MnZrO3 in R3c, no. 161, (0001) in-plane biaxial strain of +1.5%, no out-of-plane cell relaxation by rigid-ion Morse (force field) → strain energy 6.602 meV per atom, average of the two in-plane principal stresses (tension taken as positive) 5.524 GPa
Hf2TiAl3C2 in P3m1, no. 156 by PBEsol → ΔEf -0.08 eV per atom
Cd3HgS3Se in Amm2 by PBEsol → atomic volume 25.7 Å³ per atom
Sr4TaSbN2O6 in Amm2, no. 38 by r2SCAN → strong-absorption onset (α = 10 μm⁻¹) 4.585 eV, reflectance at 589 nm 13.70 %, index of refraction at 589 nm 2.175, k at 589 nm 0.000, index of refraction at 193 nm 1.846, k at 193 nm 1.120
SnSi4Ge4C in Cm, +2.25% biaxial strain in the (100) plane by LDA → strain energy 11.32 meV per atom, average of the two in-plane principal stresses (tension taken as positive) 4.108 GPa
TaRhCoPt in Pmmm, no. 47 by PBEsol+DMFT → largest screened d-shell local moment in the paramagnetic phase 0.384 μ_B, largest equal-time local magnetic moment of any d shell 1.488 μ_B, mass enhancement m*/m 1.474
InAsF6 in R-3 by r2SCAN → ΔEf -2.26 eV per atom
CoPd3 in P4/nmm, no. 129 by PBEsol+SOC → mean density of states in a window of roughly ±0.2 eV centred on EF 1.432 states/eV per atom, highest spin moment of any atom 1.831 μ_B, largest single-atom μ_orb (magnitude) 0.084 μ_B; vs observed: CoPd3 (phase not stated): ordered moment 2 μB (for Co, neutron diffraction)
tantalum pentoxide in P-1, no. 2 by G0W0+BSE → EB of the lowest-lying direct exciton 0.828 eV, E_opt (first bright exciton) 4.904 eV, refractive index at λ = 589 nm from the Bethe–Salpeter equation 2.098; vs observed: Ta2O5 (phase not stated): refractive index 2.24 (single crystal, at 514.5 nm)
CdY in Pm-3m, no. 221, in the ZnY lattice by PBEsol → ⟨dNN⟩ 3.047 Å, mean Cd-site bond distance (CN = 8) 3.047 Å
4H-Ge in P63/mmc, +3% shear strain between [0001] and [11-20] by GFN1-xTB (tight binding) → strain energy 1.901 meV per atom, shear stress component 0.842 GPa
Cs2Au2HfSe4 in C222, no. 21, in the Cs2Ag2HfSe4 lattice by r2SCAN → compression modulus 23 GPa
Ta3CrAl2C2 in P3m1, +1% biaxial strain in the (0001) plane by HSE06 → computed energy band gap 0.00 eV
Mg2Y3Sn in P-3m1, no. 164 by r2SCAN → compression modulus 53 GPa
ZrRhAl5 in P4/mmm, -2.4% biaxial strain in the (100) plane by HSE06 → mean density of states in a window of roughly ±0.2 eV centred on EF 0.232 states/eV per atom
MnAgTl2Te4 in I-42m, no. 121 by HSE06 → ΔEf -0.29 eV per atom